{"compound": "clean (0001) surface of ruthenium", "system": "surface Ru atom (bonded to 9 Ru, and to O of the adsorbate; level with the adsorbate-free surface's top heavy atom; one of 2 alike) beside reacted Cr(CO)6 (split into C4CrO4 (on Ru) and 2 × CO (on Ru)), coverage 0.99 × 10¹⁴ cm⁻²", "method": "r2SCAN on r2SCAN+rVV10 geometries", "remark": "other products may be lower", "ground-state QTAIM charge of Ru [e]": 0.14, "net Bader charge of the core-ionized ruthenium atom, core-hole charge included [e]": -0.15}
{"compound": "amorphous In-Ga-Zn oxide (In:Ga:Zn = 2:1:2)", "system": "Zn atom (bonded to 4 O at 1.91 to 2.10 Å), defect-free, quenched sample 3", "method": "r2SCAN meta-GGA", "remark": "such values missed their lab check; a learned potential made the glass", "⁶⁷Zn quadrupole coupling C_Q (eQV_zz/h) [MHz]": 25.1, "EFG tensor asymmetry": 0.73}
{"compound": "atomic F adsorbed on clean Ir(111)", "system": "coverage of 0.98 × 10¹⁴ cm⁻²", "method": "RPBE", "shortest F(adsorbate)-Ir(surface) bond length [Å]": 1.98}
{"compound": "amorphous InGaZnO4 cooled from the melt at 3 K/ps", "system": "Ga atom (bonded to 4 O at 1.82 to 1.90 Å), pristine, quenched model 2", "method": "LAK on r2SCAN geometries", "remark": "such values missed their lab check; a learned potential made the glass; the sign means little, as η is near 1", "⁷¹Ga C_Q [MHz]": 17.2}
{"compound": "NH2 adsorbed on α-cristobalite SiO2(101) with 4.9 F per nm²", "system": "coverage 0.61 per nm², intact", "method": "r2SCAN+rVV10", "total Bader charge summed over the adsorbate atoms, net of nuclear charge [e]": 0.01, "adsorption-induced vacuum level shift [eV]": -0.31, "size of the Hirshfeld-partitioned spin moment on the adsorbed species [μ_B]": 0.97}
{"compound": "(110) surface of molybdenum carrying 0.9 F per nm² on the terrace", "system": "etch step *MoOF + *F → MoOF2(g) (the Mo is an adatom, and takes F from the terrace), surface area of 1.12 nm² per cell", "method": "rev-vdW-DF2//r2SCAN+rVV10", "remark": "not checked against measurements; the open-shell product is less sure", "ΔE to the separated products [eV]": 4.86, "desorption energy of the gaseous reaction product [eV]": 4.40}
{"compound": "W", "space_group": "Im-3m", "system": "free-standing 1.28 nm diameter [110] nanowire, 36 atoms per repeat", "method": "r2SCAN meta-GGA", "remark": "magnetic here, unlike the bulk, perhaps spuriously", "g(EF), electronic density of states per atom at the Fermi level [states/(eV atom)]": 0.746}
{"compound": "gas-phase ion-pair formation e⁻ + Ta(O)Me3 → TaMe3⁺ + O⁻ + e⁻", "method": "ωB97M-V//ωB97X-D3(BJ)", "remark": "not checked against measurements", "thermodynamic energy threshold E_thr at 0 K [eV]": 13.29}
{"compound": "hydroxylated monoclinic HfO2(-111), with 2.3 terminal OH and 2.3 bridging OH per nm²", "system": "gain peak (mostly the rock of CH3 bonded to N) in the infrared difference spectrum (after less before, reacting groups only, field normal to the surface, 20 cm-1 line width) of the step O-H* + SiMe2(NMe2)2 → O-SiMe2(NMe2)* + HNMe2, 1.3 nm² cell", "method": "r2SCAN+rVV10", "remark": "such values missed their lab check in r2SCAN+rVV10; the product may have lower forms", "wave number (harmonic) [1/cm]": 1115}
{"compound": "the aqueous half-reaction [V(OH)(H2O)5]²⁺ + e⁻ ⇌ [V(OH)(H2O)5]⁺", "method": "ωB97M-V/C-PCM//B3LYP-D4 with no outer waters and a literature proton hydration energy", "remark": "the same calculation in ωB97M-V/SMD missed its lab check", "standard reduction potential E° versus the standard hydrogen electrode [V]": -0.09}
{"compound": "parallel bilayer of ZrS2 on H-MoTe2 in AbA AbC stacking", "system": "stacking order: bottom → top, anions: uppercase, in-plane lattices: strained to match", "method": "r2SCAN+rVV10", "remark": "not checked against measurements; rough, as the gap is nearly or fully closed", "ΔE relative to AbA BcA stacking [meV per unit cell]": 81.43, "vertical distance between the nearest atomic planes of adjacent layers [Å]": 3.812, "electrostatic potential difference (vacuum above minus vacuum below) [mV]": -335.2}
{"compound": "beta-gallium sesquioxide", "space_group": "C2/m", "system": "S-for-O substitution (S_O), energetically preferred configuration in each charge state", "method": "r2SCAN meta-GGA", "remark": "not checked against measurements", "lowest principal value of the force dipole tensor at defect charge q = +2, Fermi level at the top of the valence band (positive when it dilates the crystal) [eV]": 2.9, "intermediate principal double-force moment of the defect (elastic dipole, positive = expansive), charge +2, Fermi level at the top of the valence band [eV]": 15.9, "maximum principal elastic dipole, charge +2, EF − E_VBM = 0 (positive for expansion) [eV]": 20.3}
{"compound": "ZrN (zirconium(III) nitride)", "space_group": "Fm-3m", "system": "sheared along [11-2] on (111), cell otherwise free to relax", "method": "r2SCAN meta-GGA", "remark": "past the first instability in r2SCAN", "Cauchy shear stress at 28% shear strain [GPa]": 37.1, "Cauchy shear stress at 31.5% shear strain [GPa]": 38.6, "Cauchy shear stress at 35% shear strain [GPa]": 39.5, "Cauchy shear stress at 38.5% shear strain [GPa]": 39.8, "Cauchy shear stress at 42% shear strain [GPa]": 40.6, "Cauchy shear stress at 45.5% shear strain [GPa]": 40.9}
{"compound": "m-phase HfO2 (P21/c) with a cerium content of 12.5% of all cations", "system": "no applied stress, one SQS realization with cell contents Hf28Ce4O64", "method": "r2SCAN+rVV10", "mean qB(Ce) [e]": 2.41, "mean qB(Hf) [e]": 2.72, "mean qB(O) [e]": -1.34}
{"compound": "the aqueous cleavage of the Si-Br bond of SiH(SiH3)2-Br (a cluster model of silicon after a halogen's etch) by HF", "system": "3 further explicit waters, etchant at 1 mol/L, direct path with no adduct", "method": "PBE0-D3(BJ)/SMD//B3LYP-D4", "remark": "this method missed its lab check; the change with temperature is unreliable; rough, as its top isn't a saddle", "log10 of the per-bond transition state theory rate in s⁻¹ at 80 °C in 1 M etchant": 6.8}
{"compound": "Si(100)-(2×1), with one H on each dimer atom versus amorphous SiO2 with 4.1 OH per nm²", "system": "initial uptake of bis(cyclopentadienyl)dihydridomolybdenum with no inhibitor, precursor at 10 Pa", "method": "transition-state theory on r2SCAN+rVV10 (no better than guessing on published processes)", "remark": "this method missed its lab check on sticking probabilities; first steps on ideal surfaces, not a film's selectivity; one patch of a glass that a learned potential made; the slab has a lower form; this approach missed its lab check on selectivity; uptake on H-terminated Si is rough; uptake on SiO2 may be too high", "log10 of the uptake rate on H-terminated Si normalized to that on SiO2 at 350 °C": -6.5}
{"compound": "gaseous WH6", "system": "name: tungsten hexahydride", "method": "ωB97X-D3(BJ)", "q_Hirshfeld(W) [e]": 0.44, "minimum Hirshfeld charge on a single H atom [e]": -0.10, "highest net charge on an individual hydrogen atom from Hirshfeld population analysis [e]": -0.05}
{"compound": "Langmuir–Hinshelwood step N2H4* + Cl* → NH2NH* + HCl* on the (111) surface of Rh precovered with 4.0 Cl per nm²", "system": "in-plane cell area 1.01 nm²", "method": "optB88-vdW//rev-vdW-DF2", "remark": "the same calculation in rev-vdW-DF2 missed its lab check on clean surfaces' barriers", "ΔE‡ from the separately adsorbed reactants [eV]": 1.26, "TS energy shift, covered minus clean surface, gas-referenced [eV]": 0.04}
{"compound": "loss of CO from W(CO)2(NO) to give W(CO)(NO) in the gas phase", "method": "B2GP-PLYP-D3(BJ)//ωB97X-D3(BJ)", "remark": "not checked against measurements; spin-contaminated", "dissociation energy at 0 K [eV]": 2.51}
{"compound": "OH-terminated m-ZrO2(-111) (4.5 bridging OH nm⁻²)", "system": "surface O atom (bonded to H, O and Zr; donating an H bond to F; 0.2 Å above the adsorbate-free surface's top heavy atom) beside reacted F2 (split into 2 × F (on Zr)), coverage 0.75 × 10¹⁴ cm⁻²", "method": "r2SCAN ΔSCF on r2SCAN+rVV10 geometries", "remark": "its lab check passed, but had no case like this; other products may be lower; less sure, as electrons probably drifted into a level that the hole pulls down", "O 1s core ionization energy (relative to the vacuum level of the surface with no adsorbate, calibrated using one experimental peak) [eV]": 538.55, "binding energy offset of the oxygen 1s photoemission peak from the substrate's own peak [eV]": 3.88, "O 1s core-level shift from the substrate line (final-state part only) [eV]": 0.81}
{"compound": "an isolated pair of neutral Sc and Sn atoms", "system": "lowest electronic state found, head-on collision, by centre-of-mass energy", "method": "scalar-relativistic r2SCAN", "remark": "not checked against measurements", "distance of closest approach r0 at E = 1 eV [Å]": 2.029, "distance of closest approach r0 at E = 3 eV [Å]": 1.901, "distance of closest approach r0 at E = 10 eV [Å]": 1.679, "distance of closest approach r0 at E = 30 eV [Å]": 1.425, "distance of closest approach r0 at E = 100 eV [Å]": 1.120, "distance of closest approach r0 at E = 300 eV [Å]": 0.845}
{"compound": "wz-GaN:Zn,Ta with 8.33% Zn and 4.17% Ta as percentages of all cation sites", "system": "no applied stress, one SQS realization with cell contents Ga42Zn4Ta2N48", "method": "DFT-LDA", "remark": "not checked against measurements", "lattice parameter a [Å]": 3.169, "c-axis length [Å]": 5.156}
{"compound": "β-trisilicon tetranitride", "system": "Ge-for-N substitution (Ge_N), charge 0, spin 1/2, on the N site with 3 Si at a mean 1.73 Å, about C3h symmetry, nucleus: Si with 4 N at 1.71 to 1.74 Å, 4.4 Å from the atom with the most spin, mean of 6 alike", "method": "r2SCAN on HSE06 geometries", "remark": "this charge is never the stable one", "spin density integrated over the atom's Voronoi cell [electrons]": 0.002}
{"compound": "wurtzite ZnO", "space_group": "P63mc", "system": "vacancy of Zn, net spin 2 μB at charge 0 and 1 μB at charge -1", "method": "DD-r2SCAN", "remark": "such values missed their lab check", "vertical luminescence energy for conduction-band electron capture, initial defect charge 0 [eV]": 1.13, "E_opt (vertical), electron photoionization to the conduction band from charge -1 [eV]": 2.82, "vertical PL energy, valence band hole captured by the defect at q = -1 [eV]": 0.52, "vertical photoionization energy for hole emission from charge state 0 [eV]": 2.22}